Calculated properties

With r²SCAN, we obtain for HoTe (P6$_3$/mmc, No. 194) (remark: 4f moments left out) a total magnetic moment per atom of 0.00 μB per atom.